DFT results

Task: estimate the DFT-HSE06 result for a strontium–oxygen divacancy (VSr–VO) in antiferrodistortive strontium titanium oxide (charge +1, spin 1/2, on the O site with 4 Sr and 2 Ti at a mean 2.49 Å, about C1 symmetry, nucleus: Sr with 11 O at 2.58 to 2.82 Å, 2.58 Å from the atom with the most spin) (remark: this charge is never the stable one; some of the distortion may be the host's own).
Answer: electric quadrupole coupling constant of strontium-87 -21.9 MHz, nuclear quadrupole coupling asymmetry η 0.62, spin density integrated over the atom's Voronoi cell -0.004 electrons, s contribution to the site's PAW-sphere spin magnetisation -0.004 electrons and integrated d spin density inside the atomic PAW sphere -0.003 electrons